{"compound": "Co20Zn3B6", "space_group": "Fm-3m", "method": "r2SCAN", "density [g/cm³]": 8.42, "energy above competing phases [meV/atom]": 63, "cohesive energy [eV/atom]": 4.73, "states at Fermi level [per eV per atom]": 0.95}
{"compound": "cubic ruthenium(IV) oxide (RuO2)", "space_group": "Pa-3", "method": "r2SCAN+DMFT at 600 K", "resistivity's change with a tenth of the assumed scattering rate [%]": 70}
{"compound": "orthorhombic Mg3Se4", "space_group": "P21212", "method": "r2SCAN+rVV10", "volume [Å³/atom]": 24.3}
{"compound": "orthorhombic SrInSn4", "space_group": "Immm", "method": "r2SCAN", "root-mean-square Fermi velocity [10⁵ m/s]": 8.71, "plasma frequency along a [eV]": 5.22, "plasma frequency along b [eV]": 3.28, "plasma frequency along c [eV]": 5.68}
{"compound": "orthorhombic CoNiB", "space_group": "Fmmm", "method": "r2SCAN", "formation energy [eV/atom]": -0.22}
{"compound": "hexagonal TiAlB4", "space_group": "P6/mmm", "method": "isotropic Eliashberg theory in r2SCAN", "superconducting temperature by isotropic Eliashberg theory in r2SCAN [K]": 0.4}
{"compound": "monoclinic LuCu6Ta7O22", "space_group": "P2/c", "method": "r2SCAN+U", "formation energy [eV/atom]": -2.58}
{"compound": "Ag2AuGe2Si3P6", "space_group": "I-42m", "system": "temperature: 900, bands: hse06", "method": "Boltzmann transport with scattering in proportion to the density of states (r2SCAN's bands fitted to HSE06's, with spin-orbit coupling)", "Seebeck coefficient without doping at 900 K, with scattering in proportion to the density of states [μV/K]": -352}
{"compound": "cubic Zr2CN", "space_group": "Fd-3m", "method": "PBEsol", "density [g/cm³]": 7.05, "energy above competing phases [meV/atom]": 7, "states at Fermi level [per eV per atom]": 0.25}
{"compound": "tetragonal CuBe2GaSe4", "space_group": "I-42m", "method": "Boltzmann equation in r2SCAN", "share of the lattice thermal conductivity that is tunnelling between modes at 300 K by the Boltzmann equation in r2SCAN [%]": 0.66, "ratio of the best direction's lattice thermal conductivity to the worst's at 300 K by the Boltzmann equation in r2SCAN": 1.17, "lattice thermal conductivity in its worst direction at 300 K by the Boltzmann equation in r2SCAN [W/(m K)]": 15.25, "mean width of the phonons, as a share of their frequency, in r2SCAN at 300 K [%]": 0.9, "mean lattice thermal conductivity in r2SCAN at 300 K [W/(m K)]": 16.96}
{"compound": "Cs3SrBiZrTe3", "space_group": "P21/c", "method": "r2SCAN", "density [g/cm³]": 4.39, "energy above competing phases [meV/atom]": 113, "cohesive energy [eV/atom]": 3.23}
{"compound": "tetragonal InAlSe2", "space_group": "I4/mcm", "method": "HSE06", "calculated least direct gap [eV]": 0.32, "calculated band gap with spin-orbit coupling [eV]": 0.10}
{"compound": "rhombohedral MgSb2Se2S2", "space_group": "R-3m", "method": "r2SCAN+rVV10", "net magnetic moment [μB/atom]": 0.00}
{"compound": "tetragonal ScCuAl4(001)", "space_group": "I4/mmm", "method": "r2SCAN", "surface energy [J/m2]": 1.57}
{"compound": "monoclinic arsenic(III) sulfide (As2S3)", "space_group": "P21", "method": "r2SCAN+rVV10", "density [g/cm³]": 3.27, "energy above competing phases [meV/atom]": 11, "cohesive energy [eV/atom]": 3.23, "experimental value": "As2S3 (orpiment, P21/c): density 3.43 g/cm³ (298 K); As2S3 (phase not stated): cohesive energy 3.32 eV per atom (heats of formation)"}
{"compound": "orthorhombic CoRhGa6", "space_group": "Cmmm", "method": "r2SCAN", "shear modulus [GPa]": 64, "Young's modulus [GPa]": 160}